{"compound": "amorphous SiO2 with 4.1 OH per nm²", "system": "band of the Si-O stretch of OH bonded to Hf and Si (one mode per cell) at the reacting site after the step (O)2HfCl2* + H2O → (O)2HfCl(OH)* + HCl (earlier: HfCl4 binds at O-H and loses Cl as HCl, then the grafted group loses Cl as HCl to another O-H), 1.5 nm² cell", "method": "HSE06-D3(BJ)", "remark": "one small patch, and a learned potential made the glass; the product may have lower forms", "average length of the stretching bonds [Å]": 1.672}
{"compound": "bare silicon (001) surface with a 2×1 reconstruction", "system": "band of the Ge-Si stretch of SiH3 bonded to Ge (one mode per cell) at the reacting site after the step SiH4(g) → SiH3* + H* (at neighbouring atoms of two dimers in one row (bare Ge and bare Ge)), cell area 2.4 nm²", "method": "DFT (PBEsol)", "remark": "the product may have lower forms", "average length of the stretching bonds [Å]": 2.374}
{"compound": "(0001)-oriented β-Si₃N₄ with 6.0 NH₂ and 6.0 NH surface species per nm²", "system": "band of the free N-H stretch of hydrogen-bonded NH2 bonded to Si (the lower in wavenumber of 2 such; one mode per cell) at the reacting site after the step N-HfCl(NH2)2* + NH3 → N-Hf(NH2)3* + HCl (earlier: HfCl4 binds at N-H and loses Cl as HCl, then NH3 replaces the grafted group's Cl with NH2, releasing HCl (twice)), cell area 1.5 nm²", "method": "DFT (PBEsol)", "remark": "the product may have lower forms", "average length of the stretching bonds [Å]": 1.024}
{"compound": "a-InGaZnO₄ with 6.9 surface OH sites per nm²", "system": "band of the Ga-O stretch of O bonded to Ga and Si (one mode per cell) at the reacting site after the step O-SiH2(NEt2)* + H2O → O-SiH2(OH)* + HNEt2 (earlier: SiH2(NEt2)2 binds at O-H and loses NEt2 as HNEt2), cell area 1.2 nm²", "method": "DFT (PBEsol)", "remark": "one small patch, and a learned potential made the glass; the product may have lower forms", "average length of the stretching bonds [Å]": 1.799}
{"compound": "surface-hydroxylated α-Al₂O₃(0001) with bridge-bonded OH at an areal density of 15.3 nm⁻²", "system": "band of the antisymmetric Hf-O stretch of OH bonded to Hf (mixed with the bend of OH bonded to Hf; the higher in wavenumber of 2 such; one mode per cell) at the reacting site before the step O-H* + O-Hf(OH)3* → (O)2Hf(OH)2* + H2O (earlier: HfCl4 binds at O-H and loses Cl as HCl, then H2O replaces the grafted group's Cl with OH, releasing HCl (three times)), cell area 1.4 nm²", "method": "r²SCAN+rVV10", "average length of the stretching bonds [Å]": 1.995, "longitudinal Cartesian force constant between the bonded atoms [eV/Å²]": 15.8, "share of the assigned vibration in the band [%]": 41}
{"compound": "bare Ru(0001) surface", "system": "band of the C-H stretch of CH3 bonded to N (the higher in wavenumber of 2 such; 2 modes per cell) at the reacting site before the step NMe2* → MeN=CH2* + H* (earlier: NMe2 is adsorbed alone), cell area 1.0 nm²", "method": "DFT (PBEsol)", "average length of the stretching bonds [Å]": 1.109}
{"compound": "hydroxylated (1̄11)-oriented monoclinic HfO₂ surface with 2.3 × 10¹⁴ terminal and 2.3 × 10¹⁴ bridging OH per cm²", "system": "band of the antisymmetric Hf-O stretch of O bonded to two Hf and Ru (mixed with the antisymmetric Hf-O stretch of O bonded to three Hf and Ru; Ru-C stretch of CH bonded to two C and Ru; one mode per cell) at the reacting site after the step O-H* + RuCp2 → O-Ru(C5H5)* + CpH, cell area 1.3 nm²", "method": "rev-vdW-DF2", "remark": "the product may have lower forms", "average length of the stretching bonds [Å]": 2.070}
{"compound": "2×1 Si₀.₂₅Ge₀.₇₅(001) with an adlayer of hydrogen everywhere but the reacting site", "system": "band of the antisymmetric B-H stretch of BH2 bonded to two Si (one mode per cell) at the reacting site after the step B2H6(g) → BH3* + BH3(g) (at the two atoms of one dimer (bare Si and bare Si)), cell area 2.5 nm²", "method": "r²SCAN+rVV10", "remark": "the product may have lower forms", "average length of the stretching bonds [Å]": 1.199, "longitudinal Cartesian force constant between the bonded atoms [eV/Å²]": 21.1}
{"compound": "TiN(111) with 1 ML O in the next-layer N positions and H on one third of the O", "system": "band of the antisymmetric Si-C stretch of CH3 bonded to Si (mixed with the rock of CH3 bonded to Si; 2 modes per cell) at the reacting site after the step O-H* + SiMe3(NMe2) → O-SiMe3* + HNMe2, cell area 0.9 nm²", "method": "DFT (PBEsol)", "remark": "an idealized termination; the product may have lower forms", "average length of the stretching bonds [Å]": 1.865}
{"compound": "GaN(101̄0) fully covered with Ga–NH₂ and N–H groups (one adsorbate per top-layer Ga or N)", "system": "band of the symmetric N-H stretch of weakly hydrogen-bonded NH2 bonded to Ga (2 modes per cell) at the reacting site before the step N-H* + SiMe3(NMe2) → N-SiMe3* + HNMe2, cell area 1.0 nm²", "method": "r²SCAN+rVV10", "average length of the stretching bonds [Å]": 1.020, "longitudinal Cartesian force constant between the bonded atoms [eV/Å²]": 39.2, "hydrogen-to-nitrogen distance in the hydrogen bond [Å]": 2.25}
{"compound": "bare Mo(110)", "system": "band of the C-C stretch of C bonded to three C and Mo (mixed with the bend of CH bonded to two C and three Mo; one mode per cell) at the reacting site after the step Pt(MeCp)Me3 → Pt(MeCp)Me2* + Me*, 1.1 nm² cell", "method": "r²SCAN+rVV10", "remark": "other bonds also changed, which the equation doesn't show; the product may have lower forms", "average length of the stretching bonds [Å]": 1.497, "longitudinal Cartesian force constant between the bonded atoms [eV/Å²]": 15.0, "share of the assigned vibration in the band [%]": 29}